Simulation summary

When CaSnI₄ (C2/m, #12) is calculated with r2SCAN+rVV10, the lattice thermal conductivity along the most conductive direction at 300 K (BTE, r2SCAN) is 1.49 W m-1 K-1.
When Bi₂NiO₆ (P4₂/mnm, #136) is calculated with DFT (r2SCAN), the ΔEf is -0.97 eV per atom.
We ran r2SCAN+rVV10 on WSe2 (R3m) and found that its lattice thermal conductivity along the most conductive direction at 300 K (BTE, r2SCAN) is 55.95 W m-1 K-1.
We ran r2SCAN's bands with HSE06's correction to the gap (with spin-orbit coupling) on Ca₃(BO₃)P (P6₃/mmc, #194) (temperature: 600, carriers: electrons, doping: 19) and found that its computed band gap with SOC is 3.29 eV.
When CuMnTeO₆ (Pc, #7) is calculated with r2SCAN+U, the ΔEf is -1.28 eV per atom.
We ran HSEsol on BiInTe (Pnma, #62) and found that its atomic volume is 33.9 A^3/atom.
When Ca₄MgZn(AsO₄)₄·4H₂O (P-1, #2) is calculated with DFT (r2SCAN), the computed band gap is 4.56 eV.
When SnGeO₄ (Cmmm, #65) is calculated with AMSET without the carriers' screening of phonons (r2SCAN's bands fitted to HSE06's, with spin-orbit coupling), the POP share of the total electron scattering rate at 600 K (pure crystal) is 97 %, the thermoelectric power factor (PF) anisotropy ratio, best/worst axis, with electron doping optimised for the best axis (AMSET, T = 600 K) is 1.4, the maximum n-type power factor along the best axis at 600 K (AMSET) is 2.4 μW/(cm K²), the σ (AMSET, ne = 10¹⁹ cm⁻³, T = 600 K) is 57 S/cm and the electron drift mobility μ computed using AMSET at a carrier density of 10¹⁹ cm⁻³ and 600 K is 36 cm²/Vs.
We ran DFT (r2SCAN) on Ga₂Al₄O₉ (C2/m, #12) and found that its atomic volume is 9.7 A^3/atom.
We ran DFT (r2SCAN) on Tb₂CoOs₃ (R-3m, #166) and found that its mass per unit volume is 15.12 g cm⁻³, its energy relative to the most stable decomposition products is 11 meV per atom and its D(EF) is 0.69 per eV per atom.
When ZnTi₄N₃ (Cmcm, #63) is calculated with DFT (r2SCAN), the ΔEf is -1.56 eV per atom.
We ran r2SCAN+rVV10 on orthopyroxene LiInGe₂O₆ and found that its ΔEf is -1.96 eV per atom.